Q: What does r2SCAN meta-GGA give for the I1 stacking fault on (0001) in hexagonal Ru (P63/mmc) (under 3% compressive strain along the plane's normal, counting the work against that constant stress) (remark: not checked against measurements)?
A: The planar fault energy is 446 mJ/m².

Q: What does RPBE on r2SCAN geometries give for the APB on (110) in cubic FeAl (Pm-3m) (with a shift of 1/2[1-11]) (remark: the same calculation in r2SCAN missed its lab check)?
A: The planar fault energy is 234 mJ/m².

Q: What does PBEsol on r2SCAN geometries give for random fcc Ir0.25Rh0.75 alloy with an intrinsic stacking fault on (111) (without segregation) (remark: the same calculation in r2SCAN missed its lab check)?
A: The fault energy γ is 254 mJ/m².

Task: estimate the PBEsol on r2SCAN geometries result for the intrinsic (111) fault in a sphalerite-structure InP0.5As0.5 random alloy (without segregation) (remark: the same calculation in r2SCAN missed its lab check).
Answer: fault energy γ 23.6 mJ/m²

Task: estimate the PBEsol on r2SCAN geometries result for the APB on (110) in cubic GaAs (F-43m) (after sliding sideways from the ideal structure, under 3% tensile strain along the plane's normal, counting the work against that constant stress) (remark: not checked against measurements).
Answer: planar fault energy 403 mJ/m²

Task: estimate the r2SCAN meta-GGA result for random fcc Cu0.917Mg0.083 alloy with an intrinsic stacking fault on (111) (without segregation) (remark: this method missed its lab check).
Answer: fault energy γ 29.2 mJ/m²

Task: estimate the r2SCAN meta-GGA result for the CTB on (111) in cubic ZnSe (F-43m) (a rotation twin, with 2×10²⁰ free holes per cm³) (remark: not checked against measurements).
Answer: planar fault energy 9.3 mJ/m²

Q: What does HSE06 on r2SCAN geometries give for the intrinsic stacking fault (ISF) on (111) in cubic SiC (F-43m) (under 3% tensile strain along the plane's normal, counting the work against that constant stress) (remark: not checked against measurements)?
A: The planar fault energy is -15.1 mJ/m².

Q: What does LDA on r2SCAN geometries give for the inversion domain boundary of the type IDB* on (10-10) in BeO (P63mc) (under 3% tensile strain along the plane's normal, counting the work against that constant stress) (remark: not checked against measurements)?
A: The planar fault energy is 214 mJ/m².

Task: estimate the r2SCAN meta-GGA result for the anion-plane coherent twin interface on (111) in cubic PbSe (Fm-3m) (remark: not checked against measurements).
Answer: planar fault energy 112 mJ/m²

Task: estimate the PBEsol on r2SCAN geometries result for the twin lamella with a thickness of 3d (d = interplanar spacing) on (111) in cubic CdS (F-43m) (both faces together) (remark: not checked against measurements).
Answer: planar fault energy -7.0 mJ/m²

Task: estimate the LDA on r2SCAN geometries result for the CTB on (111) in cubic C (Fd-3m) (remark: not checked against measurements).
Answer: planar fault energy 108 mJ/m²

Q: What does PBEsol on r2SCAN geometries give for the (111) lamella of four hexagonal-stacked layers in cubic Ge (Fd-3m) (both faces together) (remark: not checked against measurements)?
A: The planar fault energy is 146 mJ/m².

Task: estimate the RPBE on r2SCAN geometries result for the CTB on (111) in cubic Cu3Au (Pm-3m) (under 3% tensile strain along the plane's normal, counting the work against that constant stress) (remark: not checked against measurements).
Answer: planar fault energy 11.6 mJ/m²

Q: What does LDA on r2SCAN geometries give for the laterally shifted antiphase boundary on (110) in cubic ZnS (F-43m) (after sliding sideways from the ideal structure) (remark: not checked against measurements)?
A: The planar fault energy is 589 mJ/m².

Task: estimate the LDA on r2SCAN geometries result for the CTB on (10-12) in hexagonal Mg (P63/mmc) (remark: not checked against measurements).
Answer: planar fault energy 133 mJ/m²

Task: estimate the r2SCAN meta-GGA result for the superlattice extrinsic SF lying in the (111) plane of cubic Ni3Ga (Pm-3m) (with a shift of 1/3[-1-12] on each of two neighbouring planes) (remark: this method missed its lab check).
Answer: planar fault energy 121 mJ/m²

Task: estimate the LDA on r2SCAN geometries result for the intrinsic stacking fault (ISF) on (111) in cubic Si (Fd-3m) (under 3% compressive strain along the plane's normal, counting the work against that constant stress) (remark: not checked against measurements).
Answer: planar fault energy 64.8 mJ/m²

Q: What does r2SCAN meta-GGA give for the IDB*-type inversion domain boundary on the (10-10) plane of hexagonal AlN (P63mc) (under 2% tensile biaxial strain in the plane) (remark: not checked against measurements)?
A: The planar fault energy is 170 mJ/m².

Task: estimate the LDA on r2SCAN geometries result for the CTB on (111) in cubic InSb (F-43m) (a rotation twin, under 3% tensile strain along the plane's normal, counting the work against that constant stress) (remark: not checked against measurements).
Answer: planar fault energy 16.1 mJ/m²

Task: estimate the r2SCAN meta-GGA result for the intrinsic stacking fault on (111) in a random diamond-cubic Ge0.917Sn0.083 alloy (without segregation) (remark: this method missed its lab check).
Answer: fault energy γ 72.9 mJ/m²

Q: What does PBEsol on r2SCAN geometries give for the inclusion of four cubically stacked layers on (0001) in Y (P63/mmc) (both faces together) (remark: not checked against measurements)?
A: The planar fault energy is 145 mJ/m².

Task: estimate the PBEsol on r2SCAN geometries result for the intrinsic stacking fault (ISF) on (111) in cubic Al (Fm-3m).
Answer: planar fault energy 128 mJ/m²

Q: What does r2SCAN meta-GGA give for the intrinsic stacking fault on (111) in a random zinc-blende GaAs0.75Sb0.25 alloy (without segregation) (remark: this method missed its lab check)?
A: The fault energy γ is 49.4 mJ/m².